Simulation summary

formula	space group	case	functional	result
CrGe2	Pnma	(001) surface, 4.1 Å film	HSE06	N(E) within ~0.2 eV of E_F 0.482 states/eV per atom; near-E_F spin polarization -6.65 %; largest atomic spin magnetic moment 3.523 μB
Sr₅MgIn₄	P4/mmm, no. 123	(110) face, film 8.6 angstroms in thickness	SCAN+rVV10	N(E) within ~0.2 eV of E_F 0.841 states/eV per atom
VCo₂NiSi₅	P3m1, no. 156	(112̄0) face, film 7.5 angstroms in thickness	BEEF-vdW	N(E) within ~0.2 eV of E_F 0.506 states/eV per atom
Ti2PtSi2	P4/mbm	-	PBEsol	N(E) within ~0.2 eV of E_F 0.617 states/eV per atom; arithmetic mean of the Voigt and Reuss shear moduli 105.3 GPa; polycrystalline Young's modulus (Hill) 265.1 GPa; C11 343.3 GPa; C12 131.9 GPa; C13 125.6 GPa
SnTe5	P2/m	(100) surface, 21.9 Å film	LDA	N(E) within ~0.2 eV of E_F 0.673 states/eV per atom
Hf₄FeGa	P4/mcc, no. 124	(110) face, film 9.0 angstroms in thickness	HSE06	N(E) within ~0.2 eV of E_F 0.518 states/eV per atom
CuO₂Br	-	(112̄0) slab, thickness ≈ 9 Å, indices referred to the ordered cell, Co substituted for the outermost Cu	r2SCAN	N(E) within ~0.2 eV of E_F 0.446 states/eV per atom; near-E_F spin polarization -15.33 %; largest atomic spin magnetic moment 2.070 μB
L21 ScPd₂In	-	(110) face, film 4.6 angstroms in thickness	HISS	N(E) within ~0.2 eV of E_F 0.405 states/eV per atom